| Crystal | Case | Method | D(E) averaged from about 0.2 eV below to about 0.2 eV above E_F [states/eV per atom] | Mean Fermi velocity ⟨v_F⟩ [10⁵ m/s] | Strain energy E_s [meV per atom] | Uniaxial normal stress (compression negative) [GPa] |
|---|---|---|---|---|---|---|
| fluorite-type Al2Pt | +2% uniaxial strain along [111], other dimensions held | HSE | 0.323 | 12.18 | 4.735 | 4.075 |